Ca-doped anatase TiO₂ with 1 Ca substituting for Ti and 1 oxygen vacancy per 8 formula units, lowest-energy configuration found, zero stress by r²SCAN+rVV10 (remark: this method missed its lab check; the anatase cell is probably only metastable; these methods wrongly put other TiO2 phases below rutile) => energy relative to the rutile phase -40.8 meV per formula unit